1. Bi1 O4 Sr2(1 3 0) in Pbam, orthorhombic: r²SCAN surface energy 0.6 J/m2
2. Cu1 Ni1 Sb2(10-10) in P-3m1, trigonal, without spin polarization: r²SCAN surface energy 0.7 J/m2
3. Ir1 Ni1 Si1(0 0 1) in Pnma, orthorhombic, without spin polarization: r²SCAN surface energy 2.1 J/m2
4. B1 Ir6 Sc2(3 1 1) in Fm-3m, cubic: r²SCAN surface energy 2.9 J/m2